Simulation summary

- In5 Ir2, thin film exposing the (001) face, ~11 Å thick, outermost In replaced by Ga: DFT-r2SCAN electron work function 4.30 eV
- monoclinic Ni2 O7 P1 V1 (space group Cm), Pd-for-Ni substitution, 1 out of 6: DFT-HSE06 largest atomic spin magnetic moment 1.768 μB